We ran r2SCAN with HSE06 band edges on Pt3Mo in contact with ZrO2 (remark: a learned potential made the glass; doubtful) and found that its p-type SBH is 3.129 eV.
We ran r2SCAN with hybrid band edges on an Al0.7Ti0.3O1.41N0.16/GaN stack (remark: a learned potential made the glass) and found that its hole injection barrier is 0.635 eV.
We ran r2SCAN with hybrid band edges on a Ti0.9Ta0.1O1.76N0.2/GaN stack (remark: a learned potential made the glass) and found that its hole injection barrier is 0.423 eV.
We ran r2SCAN with HSE06 band edges on largely disordered Tl3Ag in contact with ZrO2 (remark: a learned potential made the glass; doubtful) and found that its p-type SBH is 4.139 eV.
When crystalline Mo3AlN4 in contact with Al2O3, with 2 interfacial O atoms per nm² is calculated with r2SCAN with HSE06 band edges (remark: a learned potential made the glass; doubtful), the p-type SBH is 4.105 eV.
We ran r2SCAN with HSE06 band edges on largely disordered PtZr in contact with HfSiO4 (remark: a learned potential made the glass; doubtful) and found that its p-type SBH is 4.836 eV.
When crystalline Cu in contact with HfO2, with 2 interfacial O atoms per nm² is calculated with r2SCAN with HSE06 band edges (remark: a learned potential made the glass; doubtful), the p-type SBH is 2.825 eV.
We ran r2SCAN with HSE06 band edges on CaCd on amorphous SiO2 (remark: a learned potential made the glass; doubtful) and found that its p-type SBH is 6.212 eV.